Simulation summary

HfO2 in the tetragonal P42/nmc structure with Al replacing 3.12% of the cations and F replacing 1.56% of the anions (no applied stress, one SQS realization with cell contents Hf31AlO63F) was studied in r²SCAN+rVV10 (remark: the tetragonal cell is distorted, and is tetragonal only on average; the atoms moved further after the cell was relaxed, which leaves some stress), where its effective CN of F equals 1.2 and its average bond length of F equals 1.887 angstrom.
A C atom (in C9H15Pt; bonded to H, 2 C and Pt, and to Ru of the surface; C-C 1.46 to 1.48 Å, C-Pt 2.42 Å, C-surface Ru 2.24 Å; one of 2 alike) of the adsorbed product of the step Pt(MeCp)Me3 → C9H15Pt* + H* (Pt(MeCp)Me3 dissociates at a C-H bond of the ring's methyl) on bare Ru(0001) (coverage 0.99 per nm²) was studied in r²SCAN+rVV10 (remark: the product may have lower forms), where its d(C–H) equals 1.08 angstrom and its height h above the top non-H atom of the adsorbate-free slab equals 2.2 angstrom.
Within r²SCAN, carbon (space group Fd-3m, cubic) (under uniaxial compression along [100], all other stress components relaxed) is found to have a length of the most stretched C–C bond at 10% compressive strain of 1.509 angstrom, a length of the most stretched C–C bond at 12% compressive strain of 1.505 angstrom, a length of the most stretched C–C bond at 14% compressive strain of 1.502 angstrom, a length of the most stretched C–C bond at 16% compressive strain of 1.500 angstrom, a length of the most stretched C–C bond at 18% compressive strain of 1.500 angstrom and a length of the most stretched C–C bond at 20% compressive strain of 1.502 angstrom.
missing O atom near the interface of amorphous HfO2 with amorphous In3GaZn2O8 (z = 2.8 Å into a-In3GaZn2O8 (z = 0 at interface 2), bonding neighbors: 3 In, 1 Zn) was studied in r²SCAN (remark: one site in one model; one charge is only metastable; the glass itself may hold the carrier; the same calculation in HSE06 missed its lab check), where its thermodynamic transition level ε(+1/0) relative to the valence band maximum of amorphous In3GaZn2O8 equals 1.32 eV.
Au2Sc (space group I4/mmm, tetragonal) was studied in r²SCAN, where its a-axis length equals 3.542 angstrom and its unit cell dimension c equals 8.755 angstrom. Measurements on Au2Sc (I4/mmm) find a = 3.508, c = 8.725 Å (MoSi2 type).
an isolated Mg⁰–Ta⁰ atom pair (lowest-energy state found, with respect to the isolated atoms) was studied in scalar-relativistic ωB97M-V (remark: not checked against measurements), where its two-body interaction energy at 0.6 Å separation equals 692.1 eV, its two-body interaction energy at 0.7 Å separation equals 400.9 eV and its two-body interaction energy at 0.8 Å separation equals 248.6 eV.
Within r²SCAN+rVV10, Zr(NMe2)4 adsorbed on Ir(111), with a quarter layer of O in fcc hollows (2×2) (not dissociated, surface concentration 0.98E14 cm-2) is found to have an adsorption-induced deformation energy of the surface of 0.75 eV, a ΔE_def of the adsorbate of 3.05 eV, an adsorbate-surface interaction energy relative to the deformed fragments of -7.67 eV and a nonlocal dispersion contribution to the adsorption energy of -1.53 eV.
Within optB88-vdW//rev-vdW-DF2, CH3C(CH2)NC(CH2)N(ads) → CH3CCH2(ads) + CH2C(N)N(ads) on mixed-terminated (Ni/Si) NiSi(111) (remark: the same calculation in rev-vdW-DF2 missed its lab check) is found to have an activation energy (E_a) relative to the adsorbed reactant state of 1.29 eV.